Calculated properties

| formula | symmetry | theory | result | measured |
|---|---|---|---|---|
| Ta3AlC2 | P6_3/mmc | GGA-PBE | density 12.30 g/cm³; energy above competing phases -13 meV/atom; cohesive energy 7.84 eV/atom; states at Fermi level 0.08 per eV per atom | density = 12.2 g/cm³ (theoretical density from lattice parameters) |
| Zr3Te4Cl4 | P3m1 | r²SCAN+D4 | density 4.48 g/cm³; energy above competing phases 167 meV/atom | - |
| LiBS2 | I-42d | r²SCAN+rVV10 | density 2.33 g/cm³; cohesive energy 4.45 eV/atom | - |
| TlInF2 | C2/c | r²SCAN+rVV10 | density 7.52 g/cm³; cohesive energy 3.58 eV/atom | - |